According to LAK, Nb1 S6 Sn2 in No. 164 (at p = 3 GPa) has a density of states within about 0.2 eV of the Fermi energy of 0.250 states/eV per atom.
At the PBEsol level, Al3 Cu3 Pt2 in No. 187 shows a density of states within about 0.2 eV of the Fermi energy of 0.439 states/eV per atom.
According to PBEsol, Pt3 Si4 Zr1 in No. 6 (-1.5% isotropic strain within the (001) plane) has a density of states within about 0.2 eV of the Fermi energy of 0.516 states/eV per atom, a strain energy of 3.830 meV per atom and a mean in-plane stress σ$_∥$ (positive = tensile) of -2.611 GPa.
According to r²SCAN, ordered Zr$_{0.5}$Ti$_{0.5}$N in No. 187 has a density of states within about 0.2 eV of the Fermi energy of 0.281 states/eV per atom.
According to LDA, Co1 Pt1 Ru1 Ta1 in No. 47 (at p = 7.5 GPa) has a density of states within about 0.2 eV of the Fermi energy of 0.709 states/eV per atom and an average v$_F$ of 3.721 10⁵ m/s.
At the LAK level, Co1 Ti1 in No. 221 (fixed CoFe cell) shows a density of states within about 0.2 eV of the Fermi energy of 0.556 states/eV per atom and a maximum local spin moment of 1.346 μ_B.
At the PBE level, WMoCSi in Pmm2 (+1% biaxial strain in the (100) plane, other dimensions held) shows a density of states within about 0.2 eV of the Fermi energy of 0.497 states/eV per atom, an average v$_F$ of 3.638 10⁵ m/s, a strain energy of 3.243 meV per atom and a mean in-plane stress σ$_∥$ (positive = tensile) of 4.590 GPa.
According to LDA, Mn3Ag2Cu5 in P4/mmm (on the lattice of Mn3Ag2Zn5) has a density of states within about 0.2 eV of the Fermi energy of 0.661 states/eV per atom, an electron spin polarization in an energy window around E$_F$ of -58.10 % and a maximum local spin moment of 3.506 μ_B.
According to r²SCAN+rVV10, Cd1 Pb1 Se2 in No. 187 has a density of states within about 0.2 eV of the Fermi energy of 0.303 states/eV per atom.
According to PBE, β-tin (-2.4% [110] uniaxial strain, lateral dimensions fixed) has a density of states within about 0.2 eV of the Fermi energy of 0.486 states/eV per atom, an average v$_F$ of 12.53 10⁵ m/s, a strain energy of 4.228 meV per atom and a stress along the uniaxial loading direction (positive for tension) of -2.121 GPa.
At the PBEsol level, ordered Sn$_{0.3}$Ge$_{0.7}$ in No. 160 shows a density of states within about 0.2 eV of the Fermi energy of 0.104 states/eV per atom.
According to optB88-vdW, Cu4AuAgSn4 in Pm has a density of states within about 0.2 eV of the Fermi energy of 0.352 states/eV per atom.
At the PBE level, Ba1 Hf3 O6 in No. 123 (remark: doubtful) shows a density of states within about 0.2 eV of the Fermi energy of 0.529 states/eV per atom.
At the PBEsol level, ordered In$_{1.5}$Al$_{0.5}$NP in No. 156 (fixed Ga$_3$AlN$_2$P$_2$ cell) shows a density of states within about 0.2 eV of the Fermi energy of 0.085 states/eV per atom.
According to PBEsol, Ba1 Bi1 Mn1 Pb1 in No. 44 (+1.2% [001] uniaxial strain) has a density of states within about 0.2 eV of the Fermi energy of 0.616 states/eV per atom and a maximum local spin moment of 3.949 μ_B.
According to PBEsol, Sr2TiTaO6 in P4/mmm (+1.5% biaxial strain in the (001) plane) has a density of states within about 0.2 eV of the Fermi energy of 0.210 states/eV per atom, a strain energy of 6.787 meV per atom and a mean in-plane stress σ$_∥$ (positive = tensile) of 5.952 GPa.
At the r²SCAN+rVV10 level, C2 Ge3 in No. 44 shows a density of states within about 0.2 eV of the Fermi energy of 0.139 states/eV per atom.
At the rev-vdW-DF2 level, Ga1 Ge2 Sb1 Te5 in No. 156 (+1.5% isotropic strain within the (0001) plane) (remark: doubtful) shows a density of states within about 0.2 eV of the Fermi energy of 0.266 states/eV per atom.
At the rev-vdW-DF2 level, Br2 Cu2 Te1 in No. 47 shows a density of states within about 0.2 eV of the Fermi energy of 0.757 states/eV per atom.
At the LDA level, zeta′-Au$_5$Sn shows a density of states within about 0.2 eV of the Fermi energy of 0.263 states/eV per atom.
According to PBE, Cd2 Cu1 Ti1 in No. 123 (at p = 16 GPa) has a density of states within about 0.2 eV of the Fermi energy of 1.117 states/eV per atom and an average v$_F$ of 3.078 10⁵ m/s.
At the rVV10 level, Ni4 Pt1 in No. 166 (+1% isotropic strain within the (0001) plane) shows a density of states within about 0.2 eV of the Fermi energy of 1.625 states/eV per atom, an electron spin polarization in an energy window around E$_F$ of -76.85 % and a maximum local spin moment of 0.750 μ_B.
At the WC level, NbMoS3 in P21/m (+2.25% shear strain between [001] and [010]) shows a density of states within about 0.2 eV of the Fermi energy of 0.355 states/eV per atom.
According to PBEsol, titanium monosilicide (TiSi) in No. 65 has a density of states within about 0.2 eV of the Fermi energy of 0.548 states/eV per atom.